RbC [P-62m], on the lattice of CsC; GGA-PBEsol; low-frequency dielectric constant 18.9
La2Au2S5O [P1]; r2SCAN meta-GGA (remark: doubtful); low-frequency dielectric constant 17.3
Cs6OPo2 [P-3m1]; r2SCAN+D3(BJ)-ATM; low-frequency dielectric constant 9.9
magnesium orthosilicate [P-3m1], uniaxially strained by -1.2% along [1-100]; r2SCAN meta-GGA; low-frequency dielectric constant 7.4; vs measured: unstrained Mg2SiO4 (forsterite, orthorhombic, Pnma): static permittivity = 6.2
Ca2GeSnTe4 [P2/m]; GGA-PBEsol (remark: doubtful); low-frequency dielectric constant 43.9
zinc antimony nitride [Cmc2_1], constrained to the Zn2PN3 lattice; r2SCAN meta-GGA (remark: doubtful); low-frequency dielectric constant 9.6
Li2CsI3 (lithium cesium iodide) [P-4m2], under an applied pressure of 4 GPa; GGA-PBEsol; low-frequency dielectric constant 5.3
LuInSe2 [R-3m]; GGA-PBEsol (remark: doubtful); low-frequency dielectric constant 30.1
RbCuTe (rubidium copper telluride) [P-6m2]; GGA-PBEsol (remark: doubtful); low-frequency dielectric constant 10.9
Ag2ScF5 [Immm]; r2SCAN+D3(BJ)-ATM; low-frequency dielectric constant 8.9
CaGeO5Si [C2/c]; r2SCAN meta-GGA; low-frequency dielectric constant 10.6
BaClHO [P6_3mc], constrained to the BaHOBr lattice; r2SCAN meta-GGA; low-frequency dielectric constant 7.5
BeHgMg2S2Te4Zn2 [P1]; GGA-PBEsol (remark: doubtful); low-frequency dielectric constant 11.3
AgPbCl3 (silver lead chloride) [Pm]; GGA-PBEsol; low-frequency dielectric constant 13.4
Al4ZrSiO10 [Amm2]; GGA-PBEsol; low-frequency dielectric constant 16.2
rhombohedral perovskite lanthanum aluminate, (0001) in-plane biaxial strain of -4.5%, no out-of-plane cell relaxation; r2SCAN+D3(BJ)-ATM; low-frequency dielectric constant 20.0; vs measured: unstrained LaAlO3 (R-3c): static permittivity = 24 (single crystal, 300 K, at 10 GHz)